Computed values

compound	system	theory	remark	log10 of the rate constant in s⁻¹ (once the molecule is beside the bond, 400 °C)	log10 of the rate per bond in s⁻¹ (in equilibrium with the gas at 1 bar, 400 °C)	log10 of the rate constant in s⁻¹ (once the molecule is beside the bond, 900 °C)	log10 of the rate per bond in s⁻¹ (in equilibrium with the gas at 1 bar, 900 °C)
amorphous Ta2O5	reaction Ta-O + HBr → Ta-Br + H-O of one molecule with one Ta-O bond, at one 1.9 Å bond picked for a low transition state and for a low product, with the attacked Ta bonded to 5 O, and the leaving O to 2 Ta at an angle of 147° to the bond	transition-state theory on r2SCAN+rVV10	not checked against measurements; a learned potential made the glass; the search is unsure in glasses with a metal; the attacked bond doesn't fully break; no tunnelling or back reaction	11.1	0.3	11.7	2.4